formula  symmetry  case  functional  result
WCo₄Pt  F4̄3m  -  DFT-r2SCAN  DOS near EF (about ±0.2 eV) 1.176 states/eV per atom; DOS spin polarization near EF -58.23 %; maximum spin magnetic moment on a single atom 1.825 μ_B
MnGaAl₃  Imma  spins alternating (110) planes  SOGGA  DOS near EF (about ±0.2 eV) 0.551 states/eV per atom; maximum spin magnetic moment on a single atom 0.000 μ_B; total energy relative to the ferromagnetically initialized calculation 11.09 meV per Mn atom
Ni₂ZnSi₂  C2/m  -  WC  DOS near EF (about ±0.2 eV) 0.319 states/eV per atom
TiVO4  I-4m2  +1.5% biaxial strain in the (001) plane, other dimensions held  DFT-r2SCAN  DOS near EF (about ±0.2 eV) 0.555 states/eV per atom; DOS spin polarization near EF 99.99 %; maximum spin magnetic moment on a single atom 1.060 μ_B; strain-induced change in total energy 7.447 meV atom⁻¹; half-trace of the in-plane stress tensor (compression negative) 7.327 GPa